formula, system, method, remark, log10 of the forward rate per second (at 125 °C), log10 of the forward rate per second (at 400 °C), log10 of the reverse rate per second (at 125 °C), log10 of the reverse rate per second (at 400 °C)
Si dangling bond with back-bonds to two Si and one O near the interface between SiO₂ and Si₀.₇₅Ge₀.₂₅(001) pseudomorphic to Si, "0.7 Å into the Si0.75Ge0.25 from interface 2, total charge 0, reaction: Si-F → bare Si + F in a nearby bond", HISS + transition-state theory with a kT/h prefactor, one path at one site in one model; a lower spin state wasn't relaxed; not checked against measurements, -25.9, -9.8, 2.8, 7.2